Calculated properties

Q: What does LDA+SOC give for cubic CsHgF3 (Pm-3m) (lattice parameters set to CsCdF3 values)?
A: The calculated smallest direct gap is 2.868 eV.

Task: estimate the PBEsol result for trigonal GaAlBAs3 (P3m1) (biaxially strained by +2% in the (11-20) plane) (remark: without LO-TO splitting).
Answer: highest zone-center phonon frequency 597 cm-1

Task: estimate the PBEsol result for RuSe2 (Pa-3) (at 3 GPa).
Answer: bulk modulus 176 GPa

Task: estimate the r²SCAN result for AuGa2 (Fm-3m) (-1.5% biaxial strain in the (001) plane).
Answer: calculated band gap 0.00 eV
In the lab, unstrained AuGa2 (CaF2 type, Fm-3m) shows a band gap of 0 eV (a metal, no gap).

Q: What does PBE give for trigonal HfSiC2 (P3m1)?
A: The hole mass (harmonic mean over directions) is 0.975 m_e.

Q: What does PBEsol give for AlBP2 (R3m) (+1.6% uniaxial strain along [0001], other dimensions held)?
A: The lowest optical phonon at the zone centre (negative if imaginary) is 135.2 cm⁻¹.

Q: What does GW (G₀W₀@PBE) give for tetragonal GaBAs2 (P-4m2)?
A: The calculated band gap is 0.90 eV.

Q: What does r²SCAN give for rock-salt ScAs (Fm-3m)?
A: The density of states within about 0.2 eV of the Fermi level is 0.108 states/eV per atom, the shear modulus (Hill average) is 61.26 GPa, the Young's modulus (Hill average) is 150.4 GPa, the elastic constant C11 is 204.8 GPa, the elastic constant C12 is 35.49 GPa and the elastic constant C44 is 49.21 GPa.